Simulation summary

bismuth telluride (Bi₂Te₃) (Fmm2, No. 42) was studied in r2SCAN+rVV10 shifted to the HSE06 gap, where its calculated energy difference ΔE (absorption onset minus band gap) equals 0.48 eV, its direct absorption edge (α = 10 μm⁻¹) equals 1.63 eV, its direct optical absorption coefficient α at λ = 589 nm equals 54 per μm and its ideal PCE at 0.5 μm absorber thickness (direct transitions only) equals 19.2 %.